First-principles data

SiS2-type beryllium dichloride, (100) biaxial strain, ε = +1% | HSE06 | calculated E$_{g}$^dir: 8.153 eV
niobium(IV) sulfide (space group P-3m1), (0001)-plane biaxial strain: +3%, cell clamped out of plane | PBE+D3(BJ) | density of electronic states g(E) within roughly 0.2 eV on either side of the Fermi level: 0.661 states/eV per atom | average band velocity magnitude at E$_{F}$: 4.168 10⁵ m/s | energy difference ΔE with respect to the unstrained lattice: 18.94 meV/atom | half-trace of the in-plane stress tensor (compression negative): 5.378 GPa